First-principles data

VASP (PBEsol, Makov-Payne) gives threefold-coordinated oxygen vacancy adjacent to Mg in ZrO2 at Δμ(O) = −4.5 eV (remark: Fermi level 2 eV below the conduction edge) a formation energy of 1.88 eV.
Our DFT code (r2SCAN, Freysoldt) predicts that the Ti–F–La complex in polar HfO2 (3-fold coordinated F, Δμ(O) = −2 eV) (remark: Fermi level 2 eV below the conduction edge) has a formation energy of 0.732 eV.